First-principles data

Crystal  System  Theory  Remark  Bader charge of the reacting O atom at the transition state [e]  Bader charge of the reacting H atom at the transition state [e]  Bader charge of the reacting Mn atom at the transition state [e]
OH-covered a-SiO₂ with 4.1 OH nm⁻²  reaction O-H* + O-Mn(C5H5)* → (O)2Mn* + CpH (later ligand exchange; following O-H* + MnCp2 → O-Mn(C5H5)* + CpH; the grafted Mn is bonded to one O and one OH of the surface), 1.45 nm² cell  r2SCAN+rVV10  one patch of a glass that a learned potential made  -1.49  0.43  1.43